Computed values

In6Ga4Te25 (space group C2/m, No. 12) by an independent-particle absorption spectrum (r²SCAN+rVV10, shifted to HSE06's gap) (remark: by direct transitions alone, 0.60 eV above the indirect gap) -> optical absorption edge taken at α = 1 μm⁻¹ 1.55 eV
ZnGa4Se5 (space group P3m1, No. 156) by r²SCAN with independent particles and HSE06's gap, where absorption reaches 1 per μm -> optical absorption edge taken at α = 1 μm⁻¹ 1.26 eV
Ta2O3Cl3 (space group Pmmm, No. 47), gap: G0W0, wavelength: 589, thickness: 500 by r²SCAN with independent particles and G0W0's gap, where absorption reaches 1 per μm (remark: by direct transitions alone, 0.20 eV above the indirect gap) -> optical absorption edge taken at α = 1 μm⁻¹ 2.76 eV
Ca2FeOsO6 (space group P21/m) by r²SCAN+U with independent particles and r²SCAN+U's gap, where absorption reaches 1 per μm (remark: by direct transitions alone, 0.41 eV above the indirect gap) -> optical absorption edge taken at α = 1 μm⁻¹ 1.34 eV